## a 6-atom Co cluster on monolayer MoSe2, lowest form found, unreacted with the surface
DFT (PBEsol) results
remark: the same calculation in r2SCAN+rVV10 missed its lab check; rests on an intact structure that is metastable against reacting with the surface; a cluster changed between flat and heaped in this method; the flat form isn't level
dissociation energy for loss of one atom as an isolated adatom: 1.33 eV
energy required to break up into separate 4- and 2-atom clusters on the surface: 1.62 eV
energy required to break up into separate 3- and 3-atom clusters on the surface: 2.36 eV

## a 6-atom Cu cluster on bare Ge(100), with buckled dimers (p(2×2)), lowest form found, unreacted with the surface
r2SCAN+rVV10 results
remark: this method missed its lab check; an atom lies within the surface; may include a change of the surface itself; includes the cost of raising sunken adatoms to the surface
dissociation energy for loss of one atom as an isolated adatom: 0.50 eV

## Pt_5 on O-terminated TiN(111), O filling every site of the next N layer, lowest form found, unreacted with the surface
r2SCAN+rVV10 results
remark: this method missed its lab check; a larger cell may hold a lower, longer shape; rests on an intact structure that is metastable against reacting with the surface; an idealized termination
dissociation energy for loss of one atom as an isolated adatom: 2.14 eV

## Ti3/MoS<sub>2</sub> monolayer, freestanding, with 1 in 16 top S atoms vacant, lowest form found, unreacted with the surface
rev-vdW-DF2 results
remark: the same calculation in r2SCAN+rVV10 missed its lab check; each separated part has a vacancy of its own; rests on an intact structure that is metastable against reacting with the surface; the flat form isn't level
dissociation energy for loss of one atom as an isolated adatom: -1.78 eV

## Cu5/(OH + H)/Si(100)-(2×1) (one pair on each dimer, all OH on the same side of the row), lowest form found, unreacted with the surface
DFT (PBEsol) results
remark: the same calculation in r2SCAN+rVV10 missed its lab check; an atom lies within the surface; may include a change of the surface itself; includes the cost of raising sunken adatoms to the surface; rests on an intact structure that is metastable against reacting with the surface
dissociation energy for loss of one atom as an isolated adatom: 0.49 eV

## Rh cluster with 5 atoms on θ-TaN(0001), the next N sites being fully occupied by NH, lowest form found, unreacted with the surface
RPBE results
remark: the same calculation in r2SCAN+rVV10 missed its lab check; rests on an intact structure that is metastable against reacting with the surface; an idealized termination
dissociation energy for loss of one atom as an isolated adatom: 2.46 eV
energy required to break up into separate 3- and 2-atom clusters on the surface: 4.00 eV

## Ru_4 on clean RuO<sub>2</sub>(110), lowest form found, unreacted with the surface
RPBE results
remark: the same calculation in r2SCAN+rVV10 missed its lab check; rests on an intact structure that is metastable against reacting with the surface; the slab's magnetism may be an artefact
dissociation energy for loss of one atom as an isolated adatom: 2.18 eV
energy required to break up into separate 2- and 2-atom clusters on the surface: 2.55 eV

## cluster of 5 Ir atoms on a MoTe<sub>2</sub> monolayer, lowest form found, unreacted with the surface
r2SCAN+rVV10 results
remark: this method missed its lab check; rests on an intact structure that is metastable against reacting with the surface
dissociation energy for loss of one atom as an isolated adatom: 1.81 eV
energy required to break up into separate 3- and 2-atom clusters on the surface: 3.56 eV

## supported Sn cluster of 4 atoms on α-SiO<sub>2</sub>(101) (cristobalite) with 4.9 single SiOH/nm², lowest form found, unreacted with the surface
DFT (PBEsol) results
remark: the same calculation in r2SCAN+rVV10 missed its lab check; may include a change of the surface itself
dissociation energy for loss of one atom as an isolated adatom: 3.39 eV

## cluster of 6 Ni atoms on a WSe<sub>2</sub> monolayer, lowest form found, unreacted with the surface
rev-vdW-DF2 results
remark: the same calculation in r2SCAN+rVV10 missed its lab check; rests on an intact structure that is metastable against reacting with the surface
dissociation energy for loss of one atom as an isolated adatom: 0.74 eV
energy required to break up into separate 4- and 2-atom clusters on the surface: 1.20 eV
energy required to break up into separate 3- and 3-atom clusters on the surface: 1.13 eV

## a 6-atom Ru cluster on bare α-MoO3(010), lowest form found, unreacted with the surface
rev-vdW-DF2 results
remark: the same calculation in r2SCAN+rVV10 missed its lab check; may include a change of the surface itself; an atom lies within the surface
dissociation energy for loss of one atom as an isolated adatom: 1.36 eV

## graphene-supported Bi_6 cluster, lowest form found, unreacted with the surface
r2SCAN+rVV10 results
remark: this method missed its lab check; the program warned about an electronic state
dissociation energy for loss of one atom as an isolated adatom: 2.34 eV

## Au_3 on clean ZrN(100), lowest form found, unreacted with the surface
DFT (PBEsol) results
remark: the same calculation in r2SCAN+rVV10 missed its lab check; the program warned about an electronic state
dissociation energy for loss of one atom as an isolated adatom: 0.06 eV

## Al cluster with 5 atoms on Pt(111), lowest form found, unreacted with the surface
DFT (PBEsol) results
remark: the same calculation in r2SCAN+rVV10 missed its lab check; a larger cell may hold a lower, longer shape; rests on an intact structure that is metastable against reacting with the surface
dissociation energy for loss of one atom as an isolated adatom: -0.20 eV

## Rh_6/β-Si<sub>3</sub>N<sub>4</sub>(10-10) with surface NH<sub>2</sub> and NH densities of 4.5 and 4.5 nm⁻², respectively, lowest form found, unreacted with the surface
r2SCAN+rVV10 results
remark: this method missed its lab check; an atom lies within the surface; may include a change of the surface itself
dissociation energy for loss of one atom as an isolated adatom: 2.10 eV

## a 6-atom Ag cluster on bare InP(110), lowest form found, unreacted with the surface
r2SCAN+rVV10 results
remark: this method missed its lab check; may include a change of the surface itself; a larger cell may hold a lower, longer shape; rests on an intact structure that is metastable against reacting with the surface
dissociation energy for loss of one atom as an isolated adatom: 0.55 eV